trigonal Zr₁₀Si₇ (#162) was studied in r2SCAN, where its ΔE_f equals -0.86 eV per atom.